Calculated properties

## RuAl in P-6m2
r2SCAN meta-GGA results
ab-plane ρ × λ: 12.04 10⁻¹⁶ Ω m²
ρλ figure of merit for c-axis transport: 4.848 10⁻¹⁶ Ω m²

## AlCu in R-3m
GGA-PBEsol results
ab-plane ρ × λ: 6.663 10⁻¹⁶ Ω m²
ρλ figure of merit for c-axis transport: 10.21 10⁻¹⁶ Ω m²

## bcc lithium metal, (001) biaxial strain, ε∥ = +1.6%, ε⊥ = 0
GGA-PBEsol results
ab-plane ρ × λ: 9.617 10⁻¹⁶ Ω m²
ρλ figure of merit for c-axis transport: 9.623 10⁻¹⁶ Ω m²
ΔE vs. the undeformed cell: 0.856 meV per atom
half-trace of the in-plane stress tensor (compression negative): 0.401 GPa

## B2 AuZn, uniaxial [111] strain of +1%, laterally clamped
GGA-PBE results
ab-plane ρ × λ: 8.516 10⁻¹⁶ Ω m²
ρλ figure of merit for c-axis transport: 8.215 10⁻¹⁶ Ω m²
ΔE vs. the undeformed cell: 1.162 meV per atom
axial stress under uniaxial loading (tensile positive): 2.236 GPa

## W in Im-3m, -2% biaxial strain in the (111) plane
GGA-PBE results
ab-plane ρ × λ: 7.627 10⁻¹⁶ Ω m²
ρλ figure of merit for c-axis transport: 7.541 10⁻¹⁶ Ω m²

## WTa2 in P-3m1, No. 164
r2SCAN meta-GGA results
ab-plane ρ × λ: 6.206 10⁻¹⁶ Ω m²
ρλ figure of merit for c-axis transport: 7.117 10⁻¹⁶ Ω m²

## rock salt niobium monocarbide in Fm-3m, No. 225, under uniaxial strain of +0.75% in the [001] direction
GGA-PBEsol results
ab-plane ρ × λ: 7.090 10⁻¹⁶ Ω m²
ρλ figure of merit for c-axis transport: 7.130 10⁻¹⁶ Ω m²
ΔE vs. the undeformed cell: 1.220 meV per atom
axial stress under uniaxial loading (tensile positive): 4.818 GPa

## dibarium nitride (Ba2N) in R-3m, No. 166
GGA-PBEsol results
ab-plane ρ × λ: 22.21 10⁻¹⁶ Ω m²
ρλ figure of merit for c-axis transport: 82.39 10⁻¹⁶ Ω m²

## AgAl in I41/amd, No. 141
GGA-PBE results
ab-plane ρ × λ: 7.998 10⁻¹⁶ Ω m²
ρλ figure of merit for c-axis transport: 9.130 10⁻¹⁶ Ω m²

## ZrGa3 in I4/mmm
GGA-PBEsol results
ab-plane ρ × λ: 14.75 10⁻¹⁶ Ω m²
ρλ figure of merit for c-axis transport: 16.16 10⁻¹⁶ Ω m²

## Al in Fm-3m, +1% uniaxial strain along [001]
r2SCAN meta-GGA results
ab-plane ρ × λ: 5.429 10⁻¹⁶ Ω m²
ρλ figure of merit for c-axis transport: 5.289 10⁻¹⁶ Ω m²
ΔE vs. the undeformed cell: 0.772 meV per atom
axial stress under uniaxial loading (tensile positive): 1.113 GPa

## titanium trialuminide (TiAl3) in I4/mmm, No. 139, in the unit cell of VAl3
r2SCAN meta-GGA results
ab-plane ρ × λ: 13.30 10⁻¹⁶ Ω m²
ρλ figure of merit for c-axis transport: 14.06 10⁻¹⁶ Ω m²